Calculated properties

The band of the symmetric C-H stretch of CH3 bonded to In (2 modes per cell) at the reacting site after the step Hf-O-H* + InMe3 → Hf-O-InMe2* + CH4 (earlier: HfCl4 binds at O-H and loses Cl as HCl, then H2O replaces the grafted group's Cl with OH, releasing HCl (three times)) on α-cristobalite SiO2(101) with 4.9 single silanols per nm² (1.6 nm² cell) was studied in r²SCAN+rVV10 (remark: not checked against measurements; the product may have lower forms), where its surface-normal component of the infrared intensity per cell equals 10 km/mol.

The band of the rock of NH2 bonded to Hf and Si (mixed with the twist of NH2 bonded to Hf and Si; one mode per cell) at the reacting site after the step N-H* + HfI4 → N-HfI3* + HI on (0001) face of beta-Si3N4 carrying 6.0 NH2 sites and 6.0 NH sites per nm² (cell area 1.5 nm²) was studied in r²SCAN+rVV10 (remark: not checked against measurements; the product may have lower forms; less sure, as it couples to atoms that were held), where its surface-normal component of the infrared intensity per cell equals 4.7 km/mol.